First-principles data

With r²SCAN, we obtain for K2Nb4O11 (potassium niobium oxide) [R3c] a theoretical energy band gap of 3.09 eV.

Calculations on LiCrTiS4 (lithium chromium titanium sulfide) [P2/m] with HSE yield a theoretical energy band gap of 0.96 eV.

With HSE, we obtain for perovskite CaHfO3 a theoretical energy band gap of 6.15 eV.

Calculations on KBe2F5 (potassium beryllium fluoride) [P321] with HSE yield a theoretical energy band gap of 9.64 eV.

Calculations on Li2GeTe3 [Cmc21] with HSE yield a theoretical energy band gap of 1.51 eV.

With r2SCAN+rVV10, we obtain for γ′-GaSe [R-3m] a theoretical energy band gap of 1.29 eV. Experiment gives GaSe (phase not stated) a band gap of 2.0 eV.

Calculations on CeIr2Al [R-3m] with r²SCAN yield a theoretical energy band gap of 0.00 eV.

With r²SCAN, we obtain for LiNi2P2 (lithium nickel phosphide) [I4/mmm] a theoretical energy band gap of 0.00 eV.

With GGA-PBEsol, we obtain for Mg2Ir3Ge [P63/mmc] a theoretical energy band gap of 0.00 eV.

Calculations on LuAuO2 (lutetium gold oxide) [R-3m] with HSE yield a theoretical energy band gap of 3.52 eV.

Calculations on Cs2CaGeCl6 [Fm-3m] with an optimally tuned hybrid with spin-orbit coupling yield a theoretical energy band gap of 6.17 eV.

Calculations on LuSbTe [P4/nmm] with r2SCAN+rVV10 yield a theoretical energy band gap of 0.00 eV.

Calculations on Hg3Br2 (mercury bromide) [C2/m] with r2SCAN+D4 yield a theoretical energy band gap of 1.56 eV.

Calculations on Li2TiGeB2O8 [I-4] with an optimally tuned hybrid with spin-orbit coupling yield a theoretical energy band gap of 7.35 eV.

With GW (G0W0@r2SCAN), we obtain for Na6MgO4 (sodium magnesium oxide) [P63mc] a theoretical energy band gap of 5.03 eV.

Calculations on Au2BrCl [Pmmn] with HSE yield a theoretical energy band gap of 3.05 eV.